Calculated properties

We ran HSE06 on an O vacancy near the interface of HfO2/SiO2 on Si(110) (0.3 Å into the amorphous SiO2 from interface 2, the first interface of SiO2 with HfO2, at a site bonded to 1 Hf + 1 Si) (remark: one site in one model; this method missed its lab check) and found that its isotropic Hf-177 hyperfine coupling constant of the atom with the largest spin density, charge state +1 is 190.4 MHz.